DFT results

compound, case, theory, "shortest Pb–Te bond length, q = 0 [Å]", "off-center distance of the Pb dopant, charge state 0 [Å]"
rhombohedral germanium telluride, lead at the germanium position, HSE06 hybrid DFT, 3.04, 0.10